DFT results

Crystal & Case & Functional & Remark & Result \\
\hline
H-occupied O vacancy in amorphous In-W oxide with In:W = 14:1 & Fermi level at the CB minimum, reservoirs ½O$_2$ and ½H$_2$ & hybrid DFT (HSE06) & a learned potential made the glass; not checked against measurements; single trapped electrons weren't searched, and may be lower in hybrids; some of its traps are shallow in r2SCAN, and may ionise in a larger cell; at some sites another trap is over 1 eV lower & standard deviation over sites of the formation energy (charge -1) 0.65 eV \\
GaN(0001) with 75% OH and 25% H$_2$O on the top-layer Ga sites & Si atom (in SiH3; bonded to 3 H, and to O of the surface) of the adsorbed product of the step O-H* + SiH3(NiPr2) → O-SiH3* + HNiPr2, surface concentration Γ = 0.95 nm⁻² & r2SCAN ΔSCF on r2SCAN+rVV10 geometries & not checked against measurements; the slab has an unscreened polarization field; the surface is metastable, as it has a lower form; the product may have lower forms & core-level Si 2p3/2 binding-energy shift (relative to Si bonded to 3 H and N in gaseous SiH3(NiPr2)) -0.59 eV; initial-state part of the Si 2p3/2 shift (relative to Si bonded to 3 H and N in gaseous SiH3(NiPr2)) 0.36 eV; final-state (screening) part of the Si 2p3/2 shift (relative to Si bonded to 3 H and N in gaseous SiH3(NiPr2)) -0.95 eV \\
amorphous Ga-Zn-O with Ga:Zn = 1:5 & Zn atom (bonded to 4 O; 3.48 Å from the defect) at interstitial H (charge -1; as H on metal; nearest metals Zn at 1.6 Å, Zn at 1.7 Å, Zn at 3.1 Å, Zn at 3.5 Å and Ga at 3.5 Å) & DFT (r2SCAN) & such values missed their lab check; a learned potential made the glass; usually not the lowest form at this charge; includes a lasting rearrangement of the glass & quadrupole coupling C_Q of ⁶⁷Zn 28.8 MHz; field-gradient asymmetry η 0.67 \\
clean anatase TiO$_2$(101) & F atom (bonded to Cl, and to Ti of the surface; one of 2 alike) of intact adsorbed ClF3, surface concentration Γ = 0.86 nm⁻² & r2SCAN+rVV10 & at best metastable, as a reacted form is lower & bond length F-Cl 1.85 Å; bond length F-Ti (to the surface) 2.18 Å; height above the adsorbate-free surface's top heavy atom 1.3 Å \\
wurtzite AlN doped with 4.17% Fe on the cation sites & fully relaxed, one Al$_{46}$Fe$_2$N$_{48}$ SQS, uniform switching through the layered hexagonal (P6_3/mmc) structure & HSE06 on r2SCAN+rVV10 geometries & - & theoretical band gap (at the transition state) 2.67 eV \\
subsurface N migration toward the (100) surface of Cu & 5.1 at./nm² of adsorbed N (3 per simulation cell), weakest-bound atom migrating from the deeper (2.15–4.3 Å) to the shallower (≤ 2.15 Å) subsurface region, most stable site in each, others as surface spectators & RPBE + harmonic transition-state theory on rescaled rev-vdW-DF2 geometries and vibrations & not checked against measurements & log10 of the rate constant in s⁻¹ (200 °C) 2.6; log10 of the rate constant in s⁻¹ (300 °C) 4.5; log10 of the rate constant in s⁻¹ (400 °C) 5.7 \\
V_Si near the polar-face nitrided SiO$_2$–4H-SiC interface & 0.6 Å into the 4H-SiC from interface 1, the Si face, (0001), of 4H-SiC against nitrided SiO2, at a site bonded to 3 C + 1 N & TASK & one site in one model; the defect moves or rebonds away from this site; the same calculation in HSE06 missed its lab check & transition level above valence band of 4H-SiC (+2/+1) 1.08 eV; transition level above valence band of 4H-SiC (+1/0) 1.44 eV; transition level above valence band of 4H-SiC (0/-2) 1.22 eV \\
C$_2$H$_5$-precovered Ru(0001) (4.9 C$_2$H$_5$ per nm²) with adsorbed N$_2$ & surface cell area 1.02 nm² & rev-vdW-DF2 & the layer has a lower arrangement that the search missed; the search may have missed a lower arrangement of the layer & shortest bond from adsorbate N to surface Ru 1.93 Å; N-N bond length within the adsorbate 1.13 Å \\
single Rh adatom on Rh(111) with 1/4 ML of adsorbed S & - & transition-state theory on PBEsol & not checked against measurements; the search for paths was incomplete; the added element's arrangement is assumed; the prefactor is assumed, and may be tenfold off & rate per path of hopping in the easiest direction (25 °C) 610 s⁻¹; rate per path of hopping in the easiest direction (100 °C) 79000 s⁻¹; rate per path of hopping in the easiest direction (250 °C) 2.2e+07 s⁻¹; rate per path of hopping in the easiest direction (400 °C) 5.2e+08 s⁻¹ \\
a Si dangling bond (backed by three O) near the interface of SiO2 on Si0.5Ge0.5(001) strained to Si & 3.6 Å into the amorphous SiO2 from interface 2, total charge 0, reaction: Si-H + NH3 → Si-NH2 + H2 & r2SCAN+rVV10 & one path at one site in one model; not checked against measurements & energy of the transition state relative to the neutral passivated site alone and NH3 in the gas 1.15 eV \\
bare Si$_{0.5}$Ge$_{0.5}$(100) slab with surface dimers buckled in a p(2 × 2) pattern & surface Si atom (bonded to Si and 2 Ge, and to N of the adsorbate; 0.5 Å below the adsorbate-free surface's top heavy atom) beside reacted Sn(NMe2)4 (split into C6H18N3Sn (on Ge and Si) and C2H6N (on Si)), surface concentration Γ = 0.82 nm⁻² & r2SCAN ΔSCF on r2SCAN+rVV10 geometries & its lab check passed, but had no case like this; one random arrangement of the alloy; other products may be lower & core-level Si 2p3/2 binding energy (from the vacuum level of the adsorbate-free surface, calibrated to one measured line) 104.68 eV; core-level Si 2p3/2 binding-energy shift (relative to the substrate's own line) 0.47 eV; initial-state part of the Si 2p3/2 shift (relative to the substrate's own line) 0.32 eV; final-state (screening) part of the Si 2p3/2 shift (relative to the substrate's own line) 0.15 eV \\
clean GaSb(110) surface & etch step *GaF + HF(g) → *GaF-F + H (on 1 Sb), where F is shared with Ga (HF splitting its H-F bond; once the site has reacted with 1 HF), 1.58 nm² surface cell & HSE06-D3(BJ)//r2SCAN+rVV10 & its k-points omit Γ, so the gap may be too wide & theoretical gap of the thin slab with its surface states (before the step) 1.66 eV; highest occupied level of the slab (before the step, relative to vacuum) -5.46 eV; lowest unoccupied level of the slab (before the step, relative to vacuum) -3.79 eV; theoretical gap of the thin slab with its surface states (at the transition state) 1.65 eV; theoretical gap of the thin slab with its surface states (with the products adsorbed) 1.59 eV \\
(Me3Si)2NH on the clean Al(111) surface & adsorbed as the whole molecule, 0.91 per square nanometre & vdW-DF2 & the same calculation in r2SCAN+rVV10 missed its lab check & adsorption energy (negative if bound) -0.56 eV \\
H$_2$O* + I* → HI* + OH* over the Al/Cu-terminated (101) face of theta-CuAl$_2$ & - & RPBE//rev-vdW-DF2 & - & activation barrier from the separately adsorbed reactants 0.85 eV \\
α-aluminium oxide & Bi replacing Al, charge +1, spin 1/2, about C3 symmetry, nucleus: Al with 6 O at 1.82 to 2.00 Å, 3.43 Å from the atom with the most spin, mean of 3 alike & PBEsol on HSE06 geometries & the isotropic part lacks core polarization & isotropic ²⁷Al hyperfine coupling a -3.37 MHz; axial ²⁷Al hyperfine coupling b (A∥ = a + 2b) 0.45 MHz \\
a-InGaZnO (In:Ga:Zn = 3:1:1) & O atom (bonded to 3 In and 1 Zn at 1.92 to 2.28 Å), defect-free, melt-quenched sample 6 & LAK on r2SCAN geometries & such values missed their lab check; a learned potential made the glass & quadrupole coupling C_Q of ¹⁷O -1.02 MHz \\
tin-doped zinc blende Zn$_{0.67}$Mg$_{0.33}$O, 4.17% of cation sites, with vacancy compensation on 4.17% of cation sites & 0 GPa, Zn$_{28}$Mg$_{16}$Sn$_2$O$_{48}$ quasirandom supercell, single configuration & r2SCAN+rVV10 & - & mean Bader charge of Zn 1.27 e; mean Bader charge of Mg 1.73 e; mean Bader charge of Sn 2.36 e; mean Bader charge of O -1.42 e \\
gas-phase reaction of Ti(CH3)Cl3 with (CH3)2NNH2 to form Ti(CH3N(CH3)NH)Cl3 by proton transfer and CH4 elimination & - & ωB97X-D3(BJ) & - & reaction entropy at 298 K and 1 bar -40.5 J/(mol K); zero-point contribution to the reaction enthalpy -1.3 kJ/mol \\
amorphous Ga-Zn oxide (Ga:Zn = 2:1) & O atom (bonded to 3 Ga; 3.03 Å from the defect) at interstitial H (charge -1; as H on metal; nearest metals Ga at 1.6 Å, Zn at 2.5 Å, Zn at 3.0 Å, Zn at 3.1 Å and Zn at 3.2 Å) & DFT (r2SCAN) & such values missed their lab check; a learned potential made the glass; usually not the lowest form at this charge & quadrupole coupling C_Q of ¹⁷O 4.27 MHz; field-gradient asymmetry η 0.69 \\
GeO$_2$(110) (rutile, initially clean) + 1.9 HBr(ads) per nm² & 1.07 nm² surface cell & RPBE//r2SCAN+rVV10 & sensitive to the slab's thickness & shift of the vacuum level from the unmodified surface (against the potential deep in the slab) -0.19 eV \\
second transition state of water-phase Si-N scission in the silicon nitride model Si(NHSiH$_3$)$_2$(NH$_2$)-NH$_2$ by a HF/H$_3$PO$_4$ etchant & 3 further explicit waters, etchant at 1 mol/L, its parts already together, associative path; at this point: Si-N breaks & B3LYP-D4/C-PCM & - & Si-N distance (bond to the leaving group) 3.168 Å; magnitude of the imaginary frequency 66 cm-1 \\
a-InGaZnO (In:Ga:Zn = 1:4:1) & Ga atom (bonded to 4 O; 3.95 Å from the defect) at interstitial H (charge +1; as a hydroxyl; nearest metals Ga at 2.4 Å, Ga at 2.4 Å, Ga at 2.8 Å, Zn at 3.0 Å and Ga at 3.1 Å) & DFT (r2SCAN) & not checked against measurements; a learned potential made the glass; without the cell's charged background, about 0.2 eV higher per unit of positive charge; with the core hole its sign may differ & initial-state Ga 1s binding-energy shift (relative to its element's mean in the defect-free film) -0.06 eV; initial-state Ga 1s binding-energy shift (relative to the same atom without the defect) 0.10 eV \\
amorphous Ga-Zn-O with Ga:Zn = 1:2 & O atom (of a hydroxyl; neighbours Zn at 2.08 Å (which has 4 O), Zn at 2.21 Å (3 O), Zn at 2.24 Å (5 O); H at 0.969 Å; 0.97 Å from the defect) at interstitial H (charge -1; as a hydroxyl; nearest metals Zn at 2.3 Å, Zn at 2.4 Å, Zn at 2.6 Å, Zn at 2.7 Å and Ga at 3.0 Å) & DFT (r2SCAN) & not checked against measurements; a learned potential made the glass; metals trap two of the electrons, and in HSE06 such forms are almost never as stable as charge +1; includes a lasting rearrangement of the glass; without the cell's charged background, about 0.2 eV higher per unit of positive charge; with the core hole its sign may differ & initial-state O 1s binding-energy shift (relative to its element's mean in the defect-free film) 0.21 eV; initial-state O 1s binding-energy shift (relative to the same atom without the defect) 0.81 eV \\
the reaction Ti(N(CH3)2)3(Cp)* → Ti(N(CH3)2)3* + (Cp)* on Si-terminated C54-TiSi2(111) precovered with 2.8 (Cp) per nm² & 1.82 nm² cell & harmonic transition-state theory on optB88-vdW//rev-vdW-DF2 & the same calculation in rev-vdW-DF2 missed its lab check on clean surfaces' barriers; may be too fast, as any rise to the separated fragments isn't counted & log10 of the forward rate constant in s⁻¹ (200 °C) -16.0; log10 of the forward rate constant in s⁻¹ (300 °C) -11.3; log10 of the forward rate constant in s⁻¹ (400 °C) -8.0; log10 of the reaction probability per collision from the gas (300 °C, if the layer doesn't block it) -21.5 \\